| compound | space group | functional | result | lab value |
|---|---|---|---|---|
| ReB2-type tungsten diboride | #194 | GGA-PBE | ρ_calc 11.83 g/cm3; energy above the lowest-energy combination of other phases -39 meV per atom; crystal binding energy relative to isolated atoms 7.33 eV per atom; N(E_F) 0.11 per eV per atom | WB2 (hexagonal): density = 12.75 g/cm³ |
| MnP-type FeS | Pnma | r²SCAN | theoretical bandgap 0.00 eV | FeS (P-62c): band gap = 0.1 eV (p-type) |
| Ba₄AsCl₅ | #71 | HSE06 | theoretical bandgap 2.24 eV | - |
| V₂OBr₂ | #139 | r2SCAN+rVV10 | theoretical bandgap 0.81 eV | - |